Simulation summary

PBEsol gives monoclinic Ni₂CuAuSe₈ in C2/m a density of states within about 0.4 eV of the Fermi level of 0.478 states/eV per atom.

WC gives trigonal Mn₂Fe₃Al₄ in P3̄m1 (at a pressure of 8 GPa) a density of states within about 0.2 eV of the Fermi level of 0.828 states/eV per atom, a spin polarisation near the Fermi level of -24.76 % and a largest spin moment on one atom of 1.579 μB.

PBEsol predicts that MnRu3Al2 in P4/mmm (remark: not the ground state; doubtful) has a magnetocrystalline anisotropy (positive for an easy axis) of 0.000 meV/atom and a magnetocrystalline anisotropy per volume (positive for an easy axis) of 0.006 MJ/m³.

PBEsol predicts that monoclinic NiAu₅ in C2/m has a volume of 15.9 Å³/atom.

rev-vdW-DF2 predicts that Zr2VS4Se2 in P3m1 (at 6 GPa) has a volume of 19.5 Å³/atom.

r2SCAN+D3(BJ) gives triclinic C₁₆H₂₄B₂P₂ in P1̄ a mean electron effective mass of 2.12 m_e.

r2SCAN predicts that trigonal Li₂PbF₆ (lithium hexafluoroplumbate(IV)) in P3̄1m has a mean electron effective mass of 0.90 m_e.

WC predicts that rhombohedral GdTlSe₂ in R3̄m has a net magnetic moment of 1.75 μB/atom.

PET-OMAD-S+D3(BJ) (machine-learned potential) gives orthorhombic In₃PAs₂ in Imm2 (biaxial ε_∥ = +1.6%, (001) plane) a volume of 26.7 Å³/atom.

PBEsol+DMFT gives tetragonal LaCoAs₂ in P4/nmm a largest lasting moment of a d shell in the paramagnet of 0.385 μB, a largest instantaneous moment of a d shell of 1.466 μB and a mass enhancement of the quasiparticles of 1.509.

PBEsol predicts that orthorhombic CoSeS in Pmn2₁ (moments aligned ferromagnetically) has a volume of 15.1 Å³/atom.

r2SCAN+rVV10 predicts that trigonal WV₃S₂Se₆ in P3m1 has a density of states within about 0.4 eV of the Fermi level of 0.252 states/eV per atom, a spin polarisation near the Fermi level of -22.67 % and a largest spin moment on one atom of 1.096 μB.

WC gives InBPSb in Pmmm a density of states within about 0.2 eV of the Fermi level of 0.460 states/eV per atom.

mBEEF predicts that rhombohedral IrYF₆ in R3̄ (remark: doubtful) has a mean electron effective mass of 1.50 m_e.

r2SCAN gives monoclinic GdY₃Lu₄O₁₂ in Pm a hole mass (harmonic mean over directions) of 1.043 m_e and a largest spin moment on one atom of 6.915 μB.

HSE06+D3 gives urea phase I (CH₄N₂O) (at a pressure of 3 GPa) a mean electron effective mass of 0.78 m_e.

MACE-MPA-0+D3(BJ) (machine-learned potential) predicts that orthorhombic Cs₃SbO₄ in Imm2 (remark: without LO-TO splitting) has a highest zone-center phonon frequency of 706 cm-1.

PBEsol predicts that orthorhombic BAlN₂ in Pca2₁ (biaxial ε_∥ = +1.5%, (001) plane) has a volume of 8.0 Å³/atom.

HSE06 predicts that orthorhombic ordered Ga₀.₈Al₀.₂P₀.₆As₀.₄ in Imm2 has a calculated smallest direct gap of 2.001 eV.

r2SCAN+D3(BJ) gives monoclinic C₄H₂₁NO₆ in P2₁/m (at a pressure of 2 GPa) a mean electron effective mass of 0.88 m_e.

r2SCAN predicts that K2SnAs2 in Ibam (+1.6% uniaxial strain along [010]) has an energy relative to the unstrained cell of 0.656 meV/atom and a uniaxial stress, positive in tension of 0.403 GPa.

r2SCAN predicts that tetragonal Ti₇Ru in I4/mmm has a bulk modulus of 131 GPa.

HSE06 predicts that Sc6S2OSe6 in Imm2 (-3.6% biaxial strain in the (001) plane) has a calculated band gap of 3.27 eV.

AM05 gives Mo3Al4 in I4/mmm (remark: doubtful: it includes the strain energy of another functional's geometry) a formation energy of -0.17 eV/atom.

LDA predicts that trigonal Sn₂GeS₆ in P3̄m1 has a volume of 20.7 Å³/atom.

HSE06 predicts that cubic YScZnIn in P4̄3m (remark: doubtful: it includes the strain energy of another functional's geometry) has an energy relative to the F-43m order of -7.361 meV/atom.

r2SCAN+D3(BJ)-ATM gives rhombohedral RbBr (rubidium bromide) in R3m a hole mass (harmonic mean over directions) of 1.593 m_e.

LDA gives rhombohedral CdAg₄As₂ in R3̄m a formation energy of 0.09 eV/atom.

PBEsol+DMFT gives ilmenite-type nickel titanium trioxide (at a pressure of 4 GPa) a largest lasting moment of a d shell in the paramagnet of 1.837 μB and a largest instantaneous moment of a d shell of 1.886 μB.

PBEsol gives tetragonal Ir₄ZnGa₃ in P4/mmm a volume of 13.6 Å³/atom.

r2SCAN gives trigonal In₂Ga₇ in P3̄1m a volume of 20.3 Å³/atom.

HSEsol predicts that C8H2Cl4O4 in C2/m (on the lattice of C8H2Br4O4) has a calculated smallest direct gap of 4.665 eV.